Simulation summary

The (001) facet of cubic InNb₄Se₄Te₄ (F-43m) (film 11.0 angstroms in thickness) was studied in r2SCAN+D3(BJ)-ATM (remark: doubtful: it includes the strain energy of another functional's geometry), where its surface energy per unit area equals 0.33 J m-2.
The (001) facet of tetragonal Au₄Sc (I4/m) (film 8.1 angstroms in thickness) was studied in WC (remark: doubtful: it includes the strain energy of another functional's geometry), where its surface energy per unit area equals 1.56 J m-2.
Within r2SCAN+SOC, the (100) facet of monoclinic Au₄InPd (C2/m) (film 13.0 angstroms in thickness) (remark: doubtful: it includes the strain energy of another functional's geometry) is found to have a surface energy per unit area of 1.07 J m-2.
The (110) facet of cubic F₆GeSr (Fm-3m) (film 11.9 angstroms in thickness) was studied in HISS (remark: doubtful: it includes the strain energy of another functional's geometry), where its surface energy per unit area equals 0.56 J m-2.